Computed values

Q: What does r2SCAN give for Si0.66B0.34O1.495N0.223 glass (remark: a learned potential made the glass)?
A: The static dielectric constant is 4.04.

Q: What does r²SCAN+rVV10 give for Si0.64Al0.27Ca0.09O1.226N0.366 glass (remark: a learned potential made the glass)?
A: The density (d) is 2.717 g/cc, the tensile modulus is 112 GPa, the average cation coordination is 4.26, the avg. bond length is 1.805 angstrom and the formation energy per atom is -2.57 eV per atom.

Q: What does r²SCAN+rVV10 give for 69.8HfO2·11.2Nb2O5·7.1La2O3·11.8ZrO2 glass (remark: a learned potential made the glass)?
A: The density (d) is 7.794 g/cc, the tensile modulus is 133 GPa, the average cation coordination is 6.51, the avg. bond length is 2.147 angstrom and the formation energy per atom is -3.57 eV per atom.

Task: estimate the r2SCAN result for Ag20Sb28Se52 glass (remark: a learned potential made the glass).
Answer: static dielectric constant 26.8

Task: estimate the r²SCAN with HSE06's shift result for 52HfO2·48BaO glass (remark: a learned potential made the glass).
Answer: calculated Tauc-plot optical bandgap 5.06 eV and RI at 633 nm 1.919

Q: What does r²SCAN with HSE06's shift give for Ge16As18P7Se59 glass (remark: a learned potential made the glass)?
A: The RI at 1550 nm is 2.646.

Task: estimate the r²SCAN+rVV10 result for Si45Se55 glass (remark: a learned potential made the glass).
Answer: density (d) 3.174 g/cc, tensile modulus 23.5 GPa, average atomic coordination 2.90, avg. bond length 2.312 angstrom and formation energy per atom -0.287 eV per atom

Task: estimate the r2SCAN result for amorphous Hf78Al22 oxide (remark: a learned potential made the glass).
Answer: static dielectric constant 17.4

Q: What does r2SCAN give for Ge5Se89S6 glass (remark: a learned potential made the glass)?
A: The static dielectric constant is 8.34.

Task: estimate the r²SCAN with HSE06's shift result for Ge36Sb15Se44S5 glass (remark: a learned potential made the glass).
Answer: RI at 1550 nm 3.706

Q: What does r2SCAN give for amorphous B70Ca30 oxide (remark: a learned potential made the glass)?
A: The static dielectric constant is 7.16.

Q: What does r2SCAN give for Ge32As24Te44 glass (remark: a learned potential made the glass)?
A: The static dielectric constant is 21.7.

Q: What does r²SCAN with HSE06's shift give for 55.1SiO2·24.6Y2O3·20.3Al2O3 glass (remark: a learned potential made the glass)?
A: The calculated Tauc-plot optical bandgap is 6.44 eV and the RI at 633 nm is 1.717.

Q: What does r2SCAN give for Ge23Te27Se50 glass (remark: a learned potential made the glass)?
A: The static dielectric constant is 11.9.

Task: estimate the r2SCAN result for amorphous In51Ga32Al17 oxide (remark: a learned potential made the glass).
Answer: static dielectric constant 14.6

Task: estimate the r²SCAN with HSE06's shift result for 41.8B2O3·58.2SiO2 glass (remark: a learned potential made the glass).
Answer: calculated Tauc-plot optical bandgap 7.88 eV and RI at 633 nm 1.459

Q: What does r²SCAN with HSE06's shift give for amorphous Hf87La13 oxide (remark: a learned potential made the glass)?
A: The calculated Tauc-plot optical bandgap is 5.46 eV and the RI at 633 nm is 2.098.

Task: estimate the r2SCAN result for Ge16Sb19Te22Se43 glass (remark: a learned potential made the glass).
Answer: static dielectric constant 17.6

Q: What does r²SCAN with HSE06's shift give for Hf0.74Al0.18La0.08O1.247N0.416 glass (remark: a learned potential made the glass)?
A: The calculated Tauc-plot optical bandgap is 3.96 eV and the RI at 633 nm is 2.196.

Q: What does r²SCAN with HSE06's shift give for Hf0.91Zr0.09O1.797N0.135 glass (remark: a learned potential made the glass)?
A: The calculated Tauc-plot optical bandgap is 4.32 eV and the RI at 633 nm is 2.162.

Task: estimate the r²SCAN with HSE06's shift result for 77HfO2·15ZrO2·8SiO2 glass (remark: a learned potential made the glass).
Answer: calculated Tauc-plot optical bandgap 5.49 eV and RI at 633 nm 2.054

Q: What does r2SCAN give for non-crystalline Fe58Co30Hf6B6 (remark: a learned potential made the glass)?
A: The density (d) is 8.594 g/cc, the average atomic coordination is 12.4, the avg. bond length is 2.565 angstrom and the formation energy per atom is 0.0349 eV per atom.

Task: estimate the r²SCAN+rVV10 result for Ge28Te62Se10 glass (remark: a learned potential made the glass).
Answer: density (d) 5.264 g/cc, tensile modulus 18.9 GPa, average atomic coordination 2.62, avg. bond length 2.641 angstrom and formation energy per atom 0.0289 eV per atom

Q: What does r²SCAN+rVV10 give for Si0.53Mg0.47O0.797N0.489 glass (remark: a learned potential made the glass)?
A: The density (d) is 2.899 g/cc, the tensile modulus is 140 GPa, the average cation coordination is 4.38, the avg. bond length is 1.888 angstrom and the formation energy per atom is -2.24 eV per atom.

Task: estimate the r²SCAN with HSE06's shift result for 76Ta2O5·24Sc2O3 glass (remark: a learned potential made the glass).
Answer: calculated Tauc-plot optical bandgap 4.57 eV and RI at 633 nm 2.144

Q: What does r2SCAN give for 42.9Al2O3·22.9SrO·22.9TiO2·11.4HfO2 glass (remark: a learned potential made the glass)?
A: The static dielectric constant is 11.2.

Q: What does r²SCAN+rVV10 give for 57.4SiO2·36.2ZnO·6.4B2O3 glass (remark: a learned potential made the glass)?
A: The density (d) is 3.048 g/cc, the tensile modulus is 60.6 GPa, the average cation coordination is 3.91, the avg. bond length is 1.726 angstrom and the formation energy per atom is -2.53 eV per atom.

Q: What does r2SCAN give for Ge15As11Se55S19 glass (remark: a learned potential made the glass)?
A: The static dielectric constant is 7.52.

Q: What does r2SCAN give for amorphous Ta66Hf17Ti17 oxide (remark: a learned potential made the glass)?
A: The static dielectric constant is 20.2.

Q: What does r2SCAN give for Si33Sb20Te32Se15 glass (remark: a learned potential made the glass)?
A: The static dielectric constant is 14.8.

Q: What does r²SCAN with HSE06's shift give for Ge11Si13Sb25Te51 glass (remark: a learned potential made the glass; this method failed a lab check: Tauc gap, between like materials)?
A: The calculated Tauc-plot optical bandgap is 0.715 eV.

Q: What does r2SCAN give for Ge36Te42Se22 glass (remark: a learned potential made the glass)?
A: The static dielectric constant is 17.2.